DFT results

## Ni7Au [P4/mmm]
EAM (force field) results
remark: without LO-TO splitting
ω_max(Γ): 288 cm^-1

## ordered Hg0.25Zn0.75Te [P3m1, no. 156]
PBE results
remark: without LO-TO splitting
ω_max(Γ): 182 cm^-1